Calculated properties

amorphous SiO2 with 1.4 free OH per nm², ligand transfer O* + CF4 → O-CF3* + F*, which hands F to a top Si atom (originally bonded to 4 O), 1.45 nm² cell / HSE06-D3(BJ)//r²SCAN+rVV10 (remark: not checked against measurements; one patch of a glass that a learned potential made; the site is in a strained three-membered ring; the surface is metastable, as it has a lower form) / adsorption energy before reaction (negative if bound): -0.21 eV / energy change from the separated reactants to the product: -0.93 eV / reaction energy ΔE = E(product) − E(separated reactants), most favorable site found: -1.97 eV